Computed values

| Crystal | Space group | Case | Theory | Remark | Result |
|---|---|---|---|---|---|
| P1 Se4 Y1 | - | Sb substituting for P in a sheet, 1 in 6 | r2SCAN meta-GGA | - | a-axis lattice constant 6.759 Å; b-axis lattice constant 6.964 Å; distance between the outermost atomic planes 5.735 Å; average bond length at the dopant site (4 nearest neighbors) 2.484 Å; change in the in-plane area per atom 1.670 % |
| SnGe2 | Cmcm | (110) surface, 8.2 Å film, hydrogen-capped | GGA-PBEsol | - | CBM depth below vacuum 3.7 eV |
| CrCuAl2 | P4/mmm | Fe substituting for Cr, 1 in 8 | HSE06 hybrid DFT | doubtful | substitution energy E_sub -0.3 eV |
| Ga1 Sb1 Zr4 | P4/mcc, no. 124 | neutral H interstitial, 24-atom cell | vdW-DF2 | - | N(E) within ~0.4 eV of EF 0.656 states/eV per atom |
| As1 Bi1 Cs2 Sr2 | P4mm, no. 99 | neutral As interstitial, 24-atom cell | HISS | - | theoretical largest energy gap near the Fermi level 0.760 eV; theoretical E_LUMO − E_HOMO 0.760 eV; total magnetic moment per cell 1 μ_B; maximum local spin moment 0.234 μ_B |
| F6 Ga1 Nb1 | P312, no. 149 | neutral Ga interstitial, 24-atom cell, from the pure elements | r2SCAN meta-GGA | doubtful: it includes the strain energy of another functional's geometry | formation energy 1.0 eV |
| Si2 V1 Zr2(1 0 0) | P4/mbm, no. 127 | 6.6 Å film | r2SCAN meta-GGA | - | N(E) within ~0.2 eV of EF 0.374 states/eV per atom; DOS spin polarization near EF -29.34 %; maximum local spin moment 2.286 μ_B |
| Cl6 Li2 Te1 | P-31m, no. 162 | neutral Cl monovacancy, 27-atom cell | HSE12 | - | theoretical E_LUMO − E_HOMO 1.945 eV; total magnetic moment per cell 1 μ_B; maximum local spin moment 0.376 μ_B |
| Pd6Cu2Ge | C2/m | - | HISS | - | N(E) within ~0.2 eV of EF 0.236 states/eV per atom |
| Sn5Ge5Si2 | P3m1 | C substituting for Ge (site 1 of 5), 1 in 15 | r2SCAN meta-GGA | - | a-axis lattice constant 4.188 Å; unit cell dimension c 20.86 Å; average bond length at the dopant site (4 nearest neighbors) 2.253 Å; volume change per atom -3.144 % |
| As4 Si1 Sn1 Zn2 | I-42m, no. 121 | - | GGA-PBEsol | - | B0 68 GPa |
| VWO5 | P4/n | - | r2SCAN meta-GGA | - | maximum local spin moment 0.972 μ_B; optical transition energy (median) 6.332 eV |
| FrAuSe | Cmcm | - | r2SCAN+D4 | - | volume per atom 38 A^3/atom |
| V3Ni2 | I4/mmm | (110) surface, 7.0 Å film | r2SCAN meta-GGA | - | mean nearest-neighbour (NN) spacing 2.454 Å; film thickness t from the outermost nuclear positions 5.299 Å; separation of the closest pair of atoms 2.431 Å |
| Co1 Ge1 Zr1(0 0 1) | P4/nmm, no. 129 | 6.4 Å film | DFT-LDA | - | N(E) within ~0.2 eV of EF 1.101 states/eV per atom; DOS spin polarization near EF 0.29 %; maximum local spin moment 0.103 μ_B |
| BaAuZn2Ga | I4mm | neutral Au vacancy, 25-atom cell, from the pure elements | r2SCAN meta-GGA | - | formation energy 1.7 eV |
| Ba2 Ga3 Si1 Zn4 | P-4m2, no. 115 | neutral Zn monovacancy (site 3 of 3), 30-atom cell, from the pure elements | GGA-PBEsol | - | formation energy 1.1 eV |
| Ca1 Sr8(0 0 1) | I4/mmm, no. 139 | 8.8 Å film | HSE06 hybrid DFT | doubtful: it includes the strain energy of another functional's geometry | surface energy σ 0.3 J/m^2 |
| Al4 Ca2 Pd1 Pt3 | P-4m2, no. 115 | neutral Al antisite on the Pd site, 40-atom cell, from the pure elements | GGA-PBEsol | - | formation energy 1.3 eV |
| Co1 Hf1 In1 Ni1 | F-43m, no. 216 | Fe substituting for Ni, 1 in 8 | r2SCAN meta-GGA | - | N(E) within ~0.4 eV of EF 0.347 states/eV per atom; DOS spin polarization near EF 30.69 %; total magnetic moment per cell 14.03 μ_B; maximum local spin moment 1.576 μ_B |
| Au1 Ca1 Sb1(10-10) | P63mc, no. 186 | 16.1 Å film | GGA-PBEsol | doubtful: the gap is so narrow that the bands may be crossed or inverted | theoretical smallest direct gap 0.068 eV |
| Ag2 Al4 Cu1 | Imm2, no. 44 | - | r2SCAN+D3(BJ) | - | N(E) within ~0.2 eV of EF 0.328 states/eV per atom |
| Ga1 Mo1 Ni14 | P4/mmm, no. 123 | - | r2SCAN meta-GGA | - | N(E) within ~0.4 eV of EF 0.998 states/eV per atom; DOS spin polarization near EF -56.89 %; maximum local spin moment 0.958 μ_B |
| BaVS3 | Cmc21 | (110) surface, 5.7 Å film | HSE06 hybrid DFT | doubtful | CBM depth below vacuum 3.6 eV |
| As2 Ba1 Hf1 O8 | C2/m, no. 12 | - | HSE06 hybrid DFT | - | electron effective mass 0.48 m0 |
| Hf2 N3 Y2(0 0 1) | C2/m, no. 12 | 5.5 Å film | r2SCAN meta-GGA | - | N(E) within ~0.2 eV of EF 0.725 states/eV per atom |
| Be1 C16 Mg7 | Immm, no. 71 | far pair | AM05 | doubtful: it includes the strain energy of another functional's geometry | pair interaction energy (negative = attractive) 1.437 eV |
| Ag2 Ga1 Zn8(1 0 0) | C2/m, no. 12 | 6.7 Å film | r2SCAN meta-GGA | - | mean nearest-neighbour (NN) spacing 2.550 Å; film thickness t from the outermost nuclear positions 4.798 Å; separation of the closest pair of atoms 2.499 Å |
| In1 Nb1 O3 | R-3, no. 148 | nanosheet, 2 layers | r2SCAN meta-GGA | - | ionization potential 4.4 eV |
| HfZrCu2Sn4 | P4mm | neutral Cu interstitial, 32-atom cell, from the pure elements | GGA-PBEsol | - | formation energy 1.0 eV |
| PtAu4Ag | Cmc21 | - | GGA-PBEsol | - | N(E) within ~0.4 eV of EF 0.351 states/eV per atom |
| Hf1 Ta5 W6 | C2/m, no. 12 | neutral N interstitial, 24-atom cell | r2SCAN meta-GGA | - | largest displacement of a host atom 0.268 Å |